At the r2SCAN+U level, LuNiO3 (space group P21/c) shows a density of 9.10 g/cm3 and an energy relative to competing phases of -5 meV atom⁻¹.
At the HSEsol level, Sn2Te5 (space group C2/m) shows a density of 6.79 g/cm3 and an energy relative to competing phases of 55 meV atom⁻¹.
At the r2SCAN+U level, Mn7P6O24 (space group P-1) shows a density of 3.69 g/cm3 and an energy relative to competing phases of 5 meV atom⁻¹.
According to DFT (r2SCAN), FeEr7I12 (space group R-3) has a density of 6.20 g/cm3 and an energy relative to competing phases of -2 meV atom⁻¹.
According to r2SCAN+rVV10, Ga4P3N (space group Amm2) has a density of 4.52 g/cm3, an energy relative to competing phases of 192 meV atom⁻¹, an E_coh of 3.82 eV/atom and a Fermi-level density of states of 0.03 per eV per atom.
At the DFT (r2SCAN) level, VNa2O3 (space group Pnma) shows a density of 3.31 g/cm3, an energy relative to competing phases of 29 meV atom⁻¹ and an E_coh of 4.89 eV/atom.
According to vdW-DF-cx, AlCuP2Se6 (space group R3) has a density of 4.77 g/cm3 and an energy relative to competing phases of -13 meV atom⁻¹.
According to DFT (r2SCAN), ZnPtCa2 (space group Amm2) has a density of 5.81 g/cm3, an energy relative to competing phases of 13 meV atom⁻¹, an E_coh of 3.53 eV/atom and a Fermi-level density of states of 0.51 per eV per atom.
At the r2SCAN+U level, Mn9Cu6O20 (space group P-1) shows a density of 5.45 g/cm3 and an energy relative to competing phases of 23 meV atom⁻¹.
According to DFT (r2SCAN), PdMn4S8 (space group C2/m) has a density of 4.17 g/cm3, an energy relative to competing phases of 39 meV atom⁻¹, an E_coh of 3.87 eV/atom and a Fermi-level density of states of 0.31 per eV per atom.
According to DFT (r2SCAN), Ga3Ni2 (space group P-3m1) has a density of 7.98 g/cm3, an energy relative to competing phases of -36 meV atom⁻¹, an E_coh of 3.99 eV/atom and a Fermi-level density of states of 0.26 per eV per atom.
According to DFT (r2SCAN), Y2Ni5Cu5 (space group Pmmm) has a density of 7.93 g/cm3, an energy relative to competing phases of 1 meV atom⁻¹, an E_coh of 4.50 eV/atom and a Fermi-level density of states of 0.56 per eV per atom.
According to DFT (r2SCAN), Ti2Sm2O7 (space group Fd-3m) has a density of 6.30 g/cm3 and an energy relative to competing phases of 27 meV atom⁻¹.
At the DFT (r2SCAN) level, Tb2NiIr (space group P21/m) shows a density of 11.39 g/cm3, an energy relative to competing phases of 14 meV atom⁻¹ and a Fermi-level density of states of 0.50 per eV per atom.
According to DFT (r2SCAN), ZrCu2SeS2 (space group C2/m) has a density of 4.96 g/cm3, an energy relative to competing phases of 2 meV atom⁻¹ and an E_coh of 4.64 eV/atom.
At the DFT (r2SCAN) level, La3B2N4 (space group Immm) shows a density of 6.40 g/cm3, an energy relative to competing phases of -17 meV atom⁻¹, an E_coh of 6.33 eV/atom and a Fermi-level density of states of 0.12 per eV per atom. Experimentally, it has a density of 6.43 g/cm³ (orthorhombic, single crystal, calculated from X-ray cell, X-ray diffraction).
According to DFT (r2SCAN), LiSbTeO6 (space group P-31c) has a density of 5.32 g/cm3, an energy relative to competing phases of 0 meV atom⁻¹ and an E_coh of 4.05 eV/atom.
According to r2SCAN+rVV10, AuSc3O (space group I4/mcm) has a density of 7.03 g/cm3, an energy relative to competing phases of -84 meV atom⁻¹, an E_coh of 5.67 eV/atom and a Fermi-level density of states of 0.24 per eV per atom.
According to DFT (r2SCAN), Al2La2Ge3 (space group C2/m) has a density of 5.46 g/cm3, an energy relative to competing phases of 17 meV atom⁻¹, an E_coh of 4.50 eV/atom and a Fermi-level density of states of 0.50 per eV per atom.
According to DFT (r2SCAN), SnTi2La4O12 (space group R-3) has a density of 6.62 g/cm3, an energy relative to competing phases of 36 meV atom⁻¹ and an E_coh of 6.65 eV/atom.
At the DFT (r2SCAN) level, Pt6La5 (space group Cmmm) shows a density of 11.37 g/cm3, an energy relative to competing phases of 14 meV atom⁻¹, an E_coh of 6.12 eV/atom and a Fermi-level density of states of 0.66 per eV per atom.
At the DFT-PBEsol level, In4MgSc3 (space group I4/mmm) shows a density of 5.97 g/cm3, an energy relative to competing phases of 24 meV atom⁻¹ and a Fermi-level density of states of 0.54 per eV per atom.
At the DFT (r2SCAN) level, SiTeS (space group C2/m) shows a density of 3.17 g/cm3, an energy relative to competing phases of 30 meV atom⁻¹ and an E_coh of 3.70 eV/atom.
At the DFT (r2SCAN) level, Sr2Au5Zn5 (space group Pmmm) shows a density of 10.43 g/cm3, an energy relative to competing phases of 39 meV atom⁻¹, an E_coh of 2.82 eV/atom and a Fermi-level density of states of 0.35 per eV per atom.
According to DFT (r2SCAN), RuTe2 (space group Pa-3) has a density of 8.85 g/cm3, an energy relative to competing phases of 11 meV atom⁻¹ and an E_coh of 4.00 eV/atom. Measurements on it find a density of 9.066 g/cm³ (pyrite).
At the DFT (r2SCAN) level, HfMnSi (space group Pnma) shows a density of 9.26 g/cm3, an energy relative to competing phases of -89 meV atom⁻¹, an E_coh of 5.50 eV/atom and a Fermi-level density of states of 0.24 per eV per atom.
At the DFT (r2SCAN) level, ZrHfO4 (space group P-4m2) shows a density of 8.25 g/cm3, an energy relative to competing phases of 38 meV atom⁻¹ and an E_coh of 7.64 eV/atom.
According to r2SCAN+rVV10, In3Sc10Te3 (space group P-62m) has a density of 5.34 g/cm3, an energy relative to competing phases of 29 meV atom⁻¹, an E_coh of 4.36 eV/atom and a Fermi-level density of states of 0.49 per eV per atom.
At the DFT (r2SCAN) level, RhNi12Fe3 (space group P4/mmm) shows a density of 9.20 g/cm3, an energy relative to competing phases of 15 meV atom⁻¹, an E_coh of 4.77 eV/atom and a Fermi-level density of states of 0.80 per eV per atom.
According to r2SCAN+U, Cr2AgYO8 (space group I-4m2) has a density of 4.44 g/cm3 and an energy relative to competing phases of 1 meV atom⁻¹.
At the DFT (r2SCAN) level, Cr2Ca6N6H (space group R-3) shows a density of 3.35 g/cm3, an energy relative to competing phases of -15 meV atom⁻¹ and an E_coh of 4.46 eV/atom.
According to r2SCAN+U, V3TiSrO10 (space group P-1) has a density of 3.80 g/cm3 and an energy relative to competing phases of 27 meV atom⁻¹.